Computed values

| Crystal | Symmetry | Case | Theory | Result |
|---|---|---|---|---|
| Ca2HgSb2 | No. 36 | temperature: 300 | Boltzmann equation in r²SCAN+rVV10 | r2SCAN+vdW average phonon linewidth-to-frequency ratio at 300 K 14.0 % |
| CuB3SeS3 | No. 71 | - | r2SCAN meta-GGA | lattice contribution to the thermal conductivity along b at 300 K (Boltzmann transport, r2SCAN meta-GGA) 10.52 W/mK; c-axis phonon thermal conductivity κ_ph at T = 300 K (Boltzmann transport equation, r²SCAN meta-GGA) 2.55 W/mK; κ-weighted median phonon MFP (r2SCAN, BTE, 300 K) 16.4 nm; isotopically pure average lattice thermal conductivity at 300 K (r2SCAN, BTE) 5.78 W/mK; relative weight of four-phonon processes in the scattering of heat-conducting phonons at 300 K (r2SCAN Boltzmann transport) 10.2 %; LTC in the direction of easiest heat flow at 300 K from the phonon Boltzmann equation at the r2SCAN level 10.52 W/mK |
| Si3F10 | C2 | - | HSE06 hybrid DFT | computed minimum direct band gap 3.26 eV; mass density 1.79 g/cm3; energy relative to the most stable decomposition products 48 meV atom⁻¹ |
| Ni7GeO12 | No. 146 | start: r²SCAN | spin-polarised G₀W₀@r²SCAN (with r²SCAN+U's spin-orbit coupling added) | fundamental gap from one-shot GW on top of r2SCAN with SOC included 1.44 eV; splitting between majority- and minority-spin CBMs in r²SCAN-based G0W0 with spin-orbit interaction 0.04 eV; onset of unoccupied d states measured from the conduction band bottom (G0W0+SOC, r2SCAN starting point) 0.00 eV |